Simulation summary

* GaIn2BP4 (Pm): PBE volumetric mass density 4.294 g/cm3, mean distance to the closest neighbouring atom 2.240 Å, lattice parameter a 6.472 Å, b-axis length 3.861 Å, length of lattice vector c 6.718 Å, lattice parameter β (conventional cell) 90.11 °
* monoclinic ordered Al0.5In0.5N (Pm), Pm configuration, 56% heteroatomic pairs: PBEsol (remark: doubtful: the cells may differ in a second way, such as a distortion that only some of them made, so their differences needn't come from the stated change) volumetric mass density 6.371 g/cm3, mean distance to the closest neighbouring atom 2.030 Å, lattice parameter a 5.887 Å, b-axis length 2.952 Å, length of lattice vector c 7.745 Å, lattice parameter β (conventional cell) 99.40 °
* cubic Ba2ZrTiO6 (Fm-3m): PBE volumetric mass density 6.048 g/cm3, mean distance to the closest neighbouring atom 2.197 Å, lattice parameter a 8.242 Å, average nearest-neighbor distance at the 12-coordinate Ba site 2.914 Å
* monoclinic W2HfSi6 (C2/m): PBE volumetric mass density 9.060 g/cm3, mean distance to the closest neighbouring atom 2.639 Å, lattice parameter a 8.657 Å, b-axis length 3.260 Å, length of lattice vector c 9.993 Å, lattice parameter β (conventional cell) 111.7 °